Computed values

Calculations on bis(ethylcyclopentadienyl)ruthenium adsorbed on a full inhibitor layer of 2,2,6,6-tetramethyl-3,5-heptanedione (enol) (bound by Hthd + OH* → C11H19O2* + H2O; 1.4 per nm²) on amorphous SiO2 with 4.1 OH/nm² (1.45 nm² cell) with transition-state theory on optB88-vdW//r2SCAN+rVV10 (remark: not checked against measurements; one patch of a glass that a learned potential made; the reference layer relaxed to a lower form; the slab has a lower form; with estimated vibrations) yield an activation energy of non-dissociative desorption at 250 °C (Arrhenius) of 1.08 eV, a log10 of the molecular desorption rate constant in s⁻¹ at 150 °C of 5.3, a log10 of the molecular desorption rate constant in s⁻¹ at 250 °C of 7.8 and a log10 of the molecular desorption rate constant in s⁻¹ at 350 °C of 9.5.